Simulation summary

| crystal | symmetry | system | measured | method | remark | result |
|---|---|---|---|---|---|---|
| B6Sb | R-3m | - | - | DFT-r2SCAN | - | average electron effective mass 0.21 m_0 |
| ordered YTa0.5Nb0.5O4 | C2 | +1.5% axial strain in the [001] direction | - | MACE-MPA-0 (machine-learned potential) | without LO-TO splitting | ω_max(Γ) 770 cm⁻¹ |
| Tl2MnGeTe4 | I-42m | - | - | DFT-PBE | - | magnetic moment per atom 0.00 Bohr magnetons per atom |
| SrTiO3 (strontium titanate) | P4mm | - | SrTiO3 (cubic perovskite, Pm-3m): band gap 3.2 eV | DFT-PBEsol | - | calculated bandgap energy 1.89 eV |
| WV3O8 | Pmmm | - | - | PET-OMat-S (machine-learned potential) | doubtful: it relaxed to a cell whose proportions differ from the given one's by over 8%; without LO-TO splitting | ω_max(Γ) 840 cm⁻¹ |
| SnCdSTe | Pmn2_1 | - | - | rev-vdW-DF2 | - | length of lattice vector a 4.279 Å; lattice constant b 11.89 Å; c 4.830 Å; ρ 5.280 g/cc; average nearest-neighbor distance 2.722 Å |
| wurtzite tin carbide | P6_3mc | biaxial ε_∥ = +1.5%, (0001) plane | - | DFT-PBEsol | - | mean atomic volume 16.4 Å³ per atom |
| NbSnS4 | P-6m2 | - | - | DFT (LDA) | - | mean atomic volume 19.2 Å³ per atom |